First-principles data

crystal & space group & functional & remark & result \\
\hline
SrCu2GeS4 & P3221 & r2SCAN meta-GGA & signs depend on the cell's orientation & piezoelectric stress coefficient (e11) 0.08 C/m²; piezoelectric stress coefficient (e14) 0.03 C/m² \\
Na₂O₂ & P6̄2m, #189 & r2SCAN meta-GGA & signs depend on the cell's orientation & piezoelectric stress coefficient (e11) -0.17 C/m² \\
Cu2InAlSe2S2 & P1 & r2SCAN meta-GGA & signs depend on the cell's orientation & piezoelectric stress coefficient (e11) 0.06 C/m²; piezoelectric stress coefficient (e12) 0.06 C/m²; piezoelectric stress coefficient (e13) 0.06 C/m²; piezoelectric stress coefficient (e14) -0.15 C/m²; piezoelectric stress coefficient (e15) -0.01 C/m²; piezoelectric stress coefficient (e16) -0.05 C/m² \\
Cs₂Hg₃I₈ & Cm, #8 & r2SCAN+rVV10 and r2SCAN & signs depend on the cell's orientation & piezoelectric stress coefficient (e11) -0.02 C/m²; piezoelectric stress coefficient (e12) 0.01 C/m²; piezoelectric stress coefficient (e13) 0.05 C/m²; piezoelectric stress coefficient (e15) 0.00 C/m²; piezoelectric stress coefficient (e24) -0.08 C/m²; piezoelectric stress coefficient (e26) 0.12 C/m² \\